First-principles data

amorphous indium gallium zinc oxide with an atomic ratio of In:Ga:Zn = 1:4:1, Zn atom (bonded to 4 O at 1.97 to 2.04 Å), pristine structure from quench run 6 by HSE06 on r2SCAN geometries (remark: such values missed their lab check; a learned potential made the glass) => ⁶⁷Zn quadrupolar coupling constant C_Q 30.8 MHz
amorphous gallium zinc oxide with an atomic Ga:Zn ratio of 1:2, Zn atom (bonded to 4 O; 3.50 Å from the defect) at interstitial H (charge -1; as a hydroxyl; nearest metals Zn at 2.5 Å, Ga at 2.5 Å, Zn at 2.6 Å, Ga at 2.7 Å and Zn at 2.8 Å) by HSE06 on r2SCAN geometries (remark: such values missed their lab check; a learned potential made the glass; it may ionize in a larger cell; metals trap two of the electrons, and in HSE06 such forms are almost never as stable as charge +1) => ⁶⁷Zn quadrupolar coupling constant C_Q 18.4 MHz
amorphous indium zinc oxide with an atomic In:Zn ratio of 1:5, Zn atom (bonded to 4 O; 2.53 Å from the defect) at an O vacancy (charge +2; the missing O was bonded to 1 In and 3 Zn; nearest metals Zn at 1.7 Å, Zn at 1.9 Å, Zn at 2.5 Å, In at 2.7 Å and Zn at 3.3 Å) by r²SCAN (remark: such values missed their lab check; a learned potential made the glass; includes a lasting rearrangement of the glass) => ⁶⁷Zn quadrupolar coupling constant C_Q 13.6 MHz, asymmetry parameter η of the electric field gradient tensor 0.88
amorphous Ga-Zn oxide (Ga:Zn = 1:5), Zn atom (bonded to 4 O; 3.42 Å from the defect) at an O vacancy (charge +2; the missing O was bonded to 4 Zn; nearest metals Zn at 2.1 Å, Zn at 2.6 Å, Zn at 2.7 Å, Zn at 2.8 Å and Zn at 3.4 Å) by LAK on r2SCAN geometries (remark: such values missed their lab check; a learned potential made the glass; the sign means little, as η is near 1) => ⁶⁷Zn quadrupolar coupling constant C_Q 19.6 MHz
amorphous indium zinc oxide with an atomic In:Zn ratio of 2:1, Zn atom (bonded to 4 O at 1.92 to 1.98 Å), pristine structure from quench run 6 by r²SCAN (remark: such values missed their lab check; a learned potential made the glass) => ⁶⁷Zn quadrupolar coupling constant C_Q -12.8 MHz, asymmetry parameter η of the electric field gradient tensor 0.76
amorphous gallium zinc oxide with an atomic Ga:Zn ratio of 1:1, Zn atom (bonded to 5 O; to 4 O without the defect; 3.96 Å from the defect) at an O vacancy holding two H (charge 0; as two H on metals; the missing O was bonded to 2 Ga and 1 Zn; nearest metals Ga at 1.8 Å, Ga at 2.1 Å, Zn at 2.1 Å, Ga at 3.5 Å and Zn at 3.7 Å) by LAK on r2SCAN geometries (remark: such values missed their lab check; a learned potential made the glass) => ⁶⁷Zn quadrupolar coupling constant C_Q 21.0 MHz
amorphous indium zinc oxide with an atomic In:Zn ratio of 1:3, Zn atom (bonded to 4 O at 1.92 to 2.04 Å) (the lower in coupling of 2 such), pristine structure from quench run 7 by HSE06 on r2SCAN geometries (remark: such values missed their lab check; a learned potential made the glass) => ⁶⁷Zn quadrupolar coupling constant C_Q -19.0 MHz
amorphous indium gallium zinc oxide with an atomic ratio of In:Ga:Zn = 1:1:2, Zn atom (with a share of the trapped electrons; neighbours O at 1.97, 2.01 and 2.49 Å; nearest metal Ga at 2.58 Å; 1.67 Å from the defect) at an O vacancy with one H 2.2 Å away (charge -1; as H on metal; the missing O was bonded to 2 Ga and 1 Zn; the metals nearest to the vacant site are Ga at 1.6 Å, Zn at 1.7 Å, Ga at 2.7 Å, Zn at 3.1 Å and Zn at 3.2 Å) by LAK on r2SCAN geometries (remark: such values missed their lab check; a learned potential made the glass; metals trap two of the electrons, and in HSE06 such forms are almost never as stable as charge +1; includes a lasting rearrangement of the glass; the sign means little, as η is near 1) => ⁶⁷Zn quadrupolar coupling constant C_Q 29.7 MHz, asymmetry parameter η of the electric field gradient tensor 0.92
amorphous indium gallium zinc oxide with an atomic ratio of In:Ga:Zn = 1:1:4, Zn atom (bonded to 4 O; 3.88 Å from the defect) at interstitial H (charge -1; as H on metal; nearest metals Zn at 1.7 Å, In at 2.0 Å, Zn at 2.8 Å, In at 3.3 Å and Zn at 3.4 Å) by r²SCAN (remark: such values missed their lab check; a learned potential made the glass; usually not the lowest form at this charge) => ⁶⁷Zn quadrupolar coupling constant C_Q -28.5 MHz, asymmetry parameter η of the electric field gradient tensor 0.64
amorphous indium gallium zinc oxide with an atomic ratio of In:Ga:Zn = 1:3:6, Zn atom (bonded to 4 O; 2.34 Å from the defect) at an O vacancy with one H 2.4 Å away (charge -1; as H on metal; the missing O was bonded to 2 In, 1 Ga and 1 Zn; the metals nearest to the vacant site are In at 1.7 Å, Ga at 1.9 Å, Zn at 2.3 Å, In at 2.6 Å and Zn at 3.4 Å) by r²SCAN (remark: such values missed their lab check; a learned potential made the glass; it may ionize in a larger cell; metals trap two of the electrons, and in HSE06 such forms are almost never as stable as charge +1) => ⁶⁷Zn quadrupolar coupling constant C_Q 39.9 MHz, asymmetry parameter η of the electric field gradient tensor 0.27
amorphous In-Ga-Zn oxide (In:Ga:Zn = 2:1:3), Zn atom (bonded to 4 O; to 5 O without the defect; 2.82 Å from the defect) at interstitial H (charge -1; as a hydroxyl; nearest metals Zn at 2.5 Å, In at 2.7 Å, Zn at 2.7 Å, Zn at 2.8 Å and In at 3.1 Å) by HSE06 on r2SCAN geometries (remark: such values missed their lab check; a learned potential made the glass; metals trap two of the electrons, and in HSE06 such forms are almost never as stable as charge +1; includes a lasting rearrangement of the glass) => ⁶⁷Zn quadrupolar coupling constant C_Q -25.4 MHz
InGaZnO4 in the amorphous phase, Zn atom (bonded to 4 O and 1 H; to 5 O without the defect; 1.77 Å from the defect) at an O vacancy holding one H (charge -1; as H on metal; the missing O was bonded to 2 In and 1 Zn; nearest metals In at 1.8 Å, In at 1.9 Å, Zn at 2.2 Å, Ga at 2.8 Å and Ga at 3.0 Å) by LAK on r2SCAN geometries (remark: such values missed their lab check; a learned potential made the glass; the structure isn't a minimum in HSE06; it may ionize in a larger cell; metals trap two of the electrons, and in HSE06 such forms are almost never as stable as charge +1) => ⁶⁷Zn quadrupolar coupling constant C_Q 23.5 MHz